Simulation summary

compound, system, method, remark, Bader charge of C (ground state) [e], "Bader charge of C (with the core hole, counting its charge) [e]", adsorbate's gain of Bader electrons with the core hole (which overstates the charge transfer), range of the initial-state C 1s shifts over the like atoms (highest less lowest) [eV]
"surface of dried amorphous SiO2, with exposed Si atoms under strain and 1.4 free OH per square nanometre", "C atom (in C7H5CoO2; bonded to H, 2 C and Co; one of 5 alike) of reacted CoCp(CO)2 (inserted into a surface Si-O bond), coverage 0.69 per nm²", r²SCAN on r²SCAN+rVV10 geometries, "one small patch, and a learned potential made the glass; the surface is metastable, as it has a lower form; other products may be lower", -0.13, -1.20, 0.28, 0.28